Simulation summary

Crystal	Symmetry	Functional	Remark	Total energy with respect to the P3̄m1 configuration with 67% unlike-atom pairs [meV per atom]
Ti3Ru4Ni2Al3	P3m1	DFT-LDA	doubtful: it includes the strain energy of another functional's geometry	4.778